Simulation summary

interstitial H in amorphous In2O3 (in cells of 150 atoms), E_F at the CBM, referenced to ½H₂ | HSE06 (relaxed in HSE06) (remark: a learned potential made the glass; not checked against measurements) | standard deviation across samples of the minimum formation energy over all sites, charge +1: 0.11 eV | standard deviation across samples of the formation energy at the most stable site in charge state -1 (hydride only for charge -1): 0.23 eV
hydrogen interstitial defect in a-In-Zn-O, In/Zn = 2/1, E_F at the CBM, referenced to ½H₂ | DFT (r2SCAN) (remark: a learned potential made the glass; not checked against measurements) | standard deviation across samples of the minimum formation energy over all sites, charge +1: 0.15 eV
interstitial hydrogen in amorphous indium tungsten zinc oxide (In:W:Zn = 3:1:2), E_F at the CBM, referenced to ½H₂ | HSE06 (relaxed in HSE06) (remark: a learned potential made the glass; not checked against measurements; single trapped electrons weren't searched, and may be lower in hybrids) | standard deviation across samples of the minimum formation energy over all sites, charge +1: 0.20 eV | standard deviation across samples of the formation energy at the most stable site in charge state -1 (hydride only for charge -1): 0.18 eV